Computed values

NbW₅Mo₂ in C2/m, neutral niobium-on-tungsten antisite defect (Nb_W) (next to 2 Nb and 6 W), supercell of 24 atoms; GAM; density of states N(E) averaged over approximately E_F ± 0.4 eV: 0.413 states/eV per atom
Cu3Au-type TiPt₃, substitutional gold on the titanium site (Au_Ti), 1 out of 8; DFT (PBEsol) (remark: doubtful); density of states N(E) averaged over approximately E_F ± 0.4 eV: 0.479 states/eV per atom
Ru₃RhPt in P3m1; DFT (PBEsol); density of states N(E) averaged over approximately E_F ± 0.4 eV: 1.067 states/eV per atom
ZrNbAl4 in F-43m; HSE12; density of states N(E) averaged over approximately E_F ± 0.4 eV: 0.306 states/eV per atom